## Ge dangling bond with three Ge back-bonds in the near-interface region of Ge(111) covered by GeO$_{2}$, distance from interface 1 into the Ge: 1.0 Å
hybrid DFT (HSE06) results
remark: one site in one model; this method missed its lab check
A$_{iso}$(73Ge) of the atom with the highest spin population, q = 0: -164.3 MHz

## Ge_Zn + H near the interface of amorphous Al$_{2}$O$_{3}$ on amorphous InGaZn$_{4}$O$_{7}$, 2.3 Å into the a-InGaZn$_{4}$O$_{7}$ from interface 1
hybrid DFT (HSE06) results
remark: one site in one model; this method missed its lab check
A$_{iso}$(73Ge) of the atom with the highest spin population, q = +2: -658.8 MHz